DFT results

[DD-PBE0 on HSE06 geometries] alpha-quartz SiO2 (P3_221), C-K pair (C_O–K_i), charge 0, spin 1/2, about C1 symmetry, nucleus: K with 8 O at 2.48 to 3.01 Å, part of the defect, 4.96 Å from the atom with the most spin (remark: the sign means little, as η is near 1): quadrupole coupling constant C_Q of ³⁹K = 4.45 MHz